According to transition-state theory on r2SCAN+rVV10, the reaction O-H* + HfCp(OMe)3 → O-Hf(C5H5)(OMe)2* + MeOH (HfCp(OMe)3 = (cyclopentadienyl)trimethoxohafnium) at a full inhibitor layer of bis(dimethylamino)dimethylsilane (bound by SiMe2(NMe2)2 + H* → SiC4H12N* + C2H7N; 2.1 per nm²) on amorphous SiO$_{2}$ with 4.1 OH/nm² (10 Pa gas pressure, 1.45 nm² cell) (remark: not checked against measurements; one patch of a glass that a learned potential made; the slab has a lower form; with estimated vibrations) has a log10 of the net turnover frequency in s⁻¹ at 150 °C, neglecting competing reactions of -4.8, a log10 of the net turnover frequency in s⁻¹ at 250 °C, neglecting competing reactions of -5.0 and a log10 of the net turnover frequency in s⁻¹ at 350 °C, neglecting competing reactions of -5.2.